Simulation summary

amorphous In-Ga-Zn oxide (In:Ga:Zn = 1:4:1), O atom (bonded to 2 Ga and 1 Zn; 3.40 Å from the defect) at an O vacancy (charge 0; the missing O was bonded to 1 Ga and 2 Zn; nearest metals Zn at 1.5 Å, Ga at 1.7 Å, Zn at 1.9 Å, Ga at 3.2 Å and In at 3.6 Å)
functional: DFT (r2SCAN)
remark: such values missed their lab check; a learned potential made the glass; includes a lasting rearrangement of the glass
¹⁷O QCC (C_Q): 5.87 MHz
quadrupolar asymmetry: 0.76

amorphous Ga-Zn mixed oxide with a molar Ga-to-Zn ratio of 5:1, O atom (bonded to 3 Ga; 2.25 Å from the defect) at an O vacancy (charge 0; the missing O was bonded to 3 Ga; nearest metals Ga at 1.6 Å, Ga at 1.7 Å, Ga at 2.3 Å, Ga at 3.2 Å and Ga at 3.3 Å)
functional: DFT (r2SCAN)
remark: such values missed their lab check; a learned potential made the glass; includes a lasting rearrangement of the glass; the sign means little, as η is near 1
¹⁷O QCC (C_Q): 5.39 MHz
quadrupolar asymmetry: 0.98

amorphous In-Zn mixed oxide with a molar In-to-Zn ratio of 1:1, O atom (bonded to 3 In and 1 Zn; to 2 In and 1 Zn without the defect; 3.54 Å from the defect) at an O vacancy holding one H (charge -1; as H on metal; the missing O was bonded to 1 In and 3 Zn; nearest metals Zn at 2.2 Å, Zn at 2.2 Å, Zn at 2.2 Å, In at 2.3 Å and Zn at 2.7 Å)
functional: LAK on r2SCAN geometries
remark: such values missed their lab check; a learned potential made the glass; it may ionize in a larger cell; metals trap two of the electrons, and in HSE06 such forms are almost never as stable as charge +1
¹⁷O QCC (C_Q): 2.37 MHz

amorphous In-Zn mixed oxide with a molar In-to-Zn ratio of 1:2, O atom (bonded to 1 In and 2 Zn; to 2 In and 2 Zn without the defect; 1.78 Å from the defect) at an O vacancy holding two H (charge +2; as one H on metal and a hydroxyl; the missing O was bonded to 2 In and 1 Zn; nearest metals Zn at 1.9 Å, In at 2.0 Å, In at 2.0 Å, In at 3.2 Å and Zn at 3.9 Å)
functional: DFT (r2SCAN)
remark: such values missed their lab check; a learned potential made the glass
¹⁷O QCC (C_Q): 4.54 MHz
quadrupolar asymmetry: 0.61

amorphous In-Zn mixed oxide with a molar In-to-Zn ratio of 1:3, O atom (bonded to 1 In and 3 Zn; 2.88 Å from the defect) at interstitial H (charge -1; as a hydroxyl; nearest metals Zn at 2.4 Å, Zn at 2.7 Å, Zn at 2.7 Å, In at 2.8 Å and In at 2.9 Å)
functional: HSE06 on r2SCAN geometries
remark: such values missed their lab check; a learned potential made the glass; it may ionize in a larger cell; metals trap two of the electrons, and in HSE06 such forms are almost never as stable as charge +1; includes a lasting rearrangement of the glass
¹⁷O QCC (C_Q): -2.16 MHz

amorphous In-Ga mixed oxide with a molar In-to-Ga ratio of 1:2, O atom (bonded to 2 In and 2 Ga; 2.75 Å from the defect) at interstitial H (charge +1; as a hydroxyl; nearest metals Ga at 2.4 Å, Ga at 2.5 Å, In at 2.5 Å, Ga at 2.6 Å and In at 2.8 Å)
functional: HSE06 on r2SCAN geometries
remark: such values missed their lab check; a learned potential made the glass
¹⁷O QCC (C_Q): 2.85 MHz

Ga2O3 (amorphous), O atom (bonded to 3 Ga; 2.29 Å from the defect) at an O vacancy (charge +2; the missing O was bonded to 3 Ga; nearest metals Ga at 2.4 Å, Ga at 2.5 Å, Ga at 2.7 Å, Ga at 3.1 Å and Ga at 3.7 Å)
functional: DFT (r2SCAN)
remark: such values missed their lab check; a learned potential made the glass; includes a lasting rearrangement of the glass
¹⁷O QCC (C_Q): 5.47 MHz
quadrupolar asymmetry: 0.42

amorphous Ga-Zn mixed oxide with a molar Ga-to-Zn ratio of 1:1, O atom (bonded to 1 Ga and 2 Zn; 3.01 Å from the defect) at an O vacancy (charge +2; the missing O was bonded to 2 Ga and 1 Zn; nearest metals Zn at 2.5 Å, Ga at 2.9 Å, Ga at 2.9 Å, Zn at 2.9 Å and Ga at 3.1 Å)
functional: HSE06 on r2SCAN geometries
remark: such values missed their lab check; a learned potential made the glass; includes a lasting rearrangement of the glass
¹⁷O QCC (C_Q): 4.73 MHz

amorphous Ga-Zn mixed oxide with a molar Ga-to-Zn ratio of 2:1, O atom (bonded to 2 Ga and 1 Zn at 1.84 to 1.97 Å) (the higher in coupling of 2 such), non-defective cell, melt-quench realization 6
functional: r2SCAN with semicore states
remark: such values missed their lab check; a learned potential made the glass
¹⁷O QCC (C_Q): 5.32 MHz

amorphous indium gallium zinc oxide with an atomic ratio of In:Ga:Zn = 3:2:1, O atom (bonded to 3 In; 3.47 Å from the defect) at interstitial H (charge -1; as a hydroxyl; nearest metals Ga at 2.3 Å, Ga at 2.5 Å, In at 2.6 Å, In at 3.1 Å and In at 3.2 Å)
functional: DFT (r2SCAN)
remark: such values missed their lab check; a learned potential made the glass; metals trap two of the electrons, and in HSE06 such forms are almost never as stable as charge +1; includes a lasting rearrangement of the glass
¹⁷O QCC (C_Q): 5.44 MHz
quadrupolar asymmetry: 0.61

In2O3 (amorphous), O atom (bonded to 4 In; 3.65 Å from the defect) at an O vacancy (charge 0; the missing O was bonded to 3 In; nearest metals In at 1.9 Å, In at 2.0 Å, In at 2.3 Å, In at 2.5 Å and In at 3.4 Å)
functional: HSE06 on r2SCAN geometries
remark: such values missed their lab check; a learned potential made the glass; it may ionize in a larger cell; includes a lasting rearrangement of the glass; the sign means little, as η is near 1
¹⁷O QCC (C_Q): 1.91 MHz

amorphous indium gallium zinc oxide with an atomic ratio of In:Ga:Zn = 1:2:1, O atom (bonded to 2 In, 1 Ga and 1 Zn; 3.78 Å from the defect) at interstitial H (charge -1; as a hydroxyl; nearest metals Ga at 2.5 Å, Ga at 2.5 Å, Ga at 2.8 Å, In at 2.8 Å and In at 3.0 Å)
functional: LAK on r2SCAN geometries
remark: such values missed their lab check; a learned potential made the glass; it may ionize in a larger cell; metals trap two of the electrons, and in HSE06 such forms are almost never as stable as charge +1; includes a lasting rearrangement of the glass
¹⁷O QCC (C_Q): -2.06 MHz

amorphous In-Zn mixed oxide with a molar In-to-Zn ratio of 5:1, O atom (neighbours In at 2.14 Å (which has 5 O), In at 2.18 Å (6 O), In at 2.18 Å (6 O), In at 2.37 Å (6 O); 3.35 Å from the defect) at an O vacancy (charge +2; the missing O was bonded to 2 In and 1 Zn; nearest metals Zn at 2.1 Å, In at 2.5 Å, In at 2.5 Å, Zn at 2.6 Å and In at 3.4 Å)
functional: DFT (r2SCAN)
remark: such values missed their lab check; a learned potential made the glass
¹⁷O QCC (C_Q): -1.50 MHz
quadrupolar asymmetry: 0.26

amorphous InGaZnO4, O atom (bonded to 2 In and 2 Zn; 2.81 Å from the defect) at an O vacancy with one H 3.4 Å away (charge -1; as H on metal; the missing O was bonded to 3 In and 1 Ga; the metals nearest to the vacant site are Ga at 1.5 Å, Zn at 1.9 Å, Ga at 2.2 Å, Zn at 3.2 Å and Ga at 3.3 Å)
functional: LAK on r2SCAN geometries
remark: such values missed their lab check; a learned potential made the glass; metals trap two of the electrons, and in HSE06 such forms are almost never as stable as charge +1
¹⁷O QCC (C_Q): 3.65 MHz

amorphous indium gallium zinc oxide with an atomic ratio of In:Ga:Zn = 2:3:1, O atom (bonded to 2 Ga and 1 Zn; 2.47 Å from the defect) at interstitial H (charge +1; as a hydroxyl; nearest metals Ga at 2.5 Å, Ga at 2.6 Å, Ga at 2.6 Å, Zn at 2.7 Å and In at 2.8 Å)
functional: HSE06 on r2SCAN geometries
remark: such values missed their lab check; a learned potential made the glass
¹⁷O QCC (C_Q): 6.00 MHz

amorphous In-Ga-Zn oxide (In:Ga:Zn = 2:1:3), O atom (bonded to 1 In and 4 Zn; 2.98 Å from the defect) at an O vacancy with one H 2.6 Å away (charge -1; as H on metal; the missing O was bonded to 3 In and 1 Zn; the metals nearest to the vacant site are In at 1.8 Å, Zn at 2.3 Å, In at 2.3 Å, In at 2.6 Å and Zn at 2.8 Å)
functional: DFT (r2SCAN)
remark: such values missed their lab check; a learned potential made the glass; it may ionize in a larger cell; metals trap two of the electrons, and in HSE06 such forms are almost never as stable as charge +1
¹⁷O QCC (C_Q): -1.28 MHz
quadrupolar asymmetry: 0.38

amorphous indium gallium zinc oxide with an atomic ratio of In:Ga:Zn = 5:1:6, O atom (bonded to 2 In and 2 Zn at 1.98 to 2.35 Å), non-defective cell, melt-quench realization 7
functional: LAK on r2SCAN geometries
remark: such values missed their lab check; a learned potential made the glass
¹⁷O QCC (C_Q): 2.09 MHz

amorphous Ga-Zn mixed oxide with a molar Ga-to-Zn ratio of 1:5, O atom (neighbours Zn at 1.94 Å (which has 4 O), Zn at 1.95 Å (4 O), Zn at 1.97 Å (4 O), Zn at 2.09 Å (4 O); 2.63 Å from the defect) at interstitial H (charge -1; as H on metal; nearest metals Zn at 1.8 Å, Zn at 1.8 Å, Zn at 2.6 Å, Zn at 2.8 Å and Zn at 2.8 Å)
functional: HSE06 on r2SCAN geometries
remark: such values missed their lab check; a learned potential made the glass; usually not the lowest form at this charge
¹⁷O QCC (C_Q): 3.05 MHz
quadrupolar asymmetry: 0.56

amorphous In-Zn mixed oxide with a molar In-to-Zn ratio of 1:5, O atom (bonded to 4 Zn; 3.65 Å from the defect) at interstitial H (charge -1; as H on metal; nearest metals Zn at 1.7 Å, Zn at 1.7 Å, Zn at 1.7 Å, Zn at 3.3 Å and Zn at 3.4 Å)
functional: DFT (r2SCAN)
remark: such values missed their lab check; a learned potential made the glass; usually not the lowest form at this charge
¹⁷O QCC (C_Q): 3.37 MHz
quadrupolar asymmetry: 0.65

amorphous In-Ga mixed oxide with a molar In-to-Ga ratio of 3:1, O atom (bonded to 4 In; 3.75 Å from the defect) at an O vacancy (charge +2; the missing O was bonded to 3 In; nearest metals In at 2.2 Å, In at 2.3 Å, In at 2.4 Å, Ga at 3.6 Å and Ga at 3.8 Å)
functional: HSE06 on r2SCAN geometries
remark: such values missed their lab check; a learned potential made the glass; includes a lasting rearrangement of the glass
¹⁷O QCC (C_Q): 2.69 MHz

amorphous In-Ga-Zn oxide (In:Ga:Zn = 3:1:1), O atom (bonded to 1 In and 1 Ga at 1.81 to 2.04 Å), defect-free, quenched sample 8
functional: LAK on r2SCAN geometries
remark: such values missed their lab check; a learned potential made the glass
¹⁷O QCC (C_Q): 4.72 MHz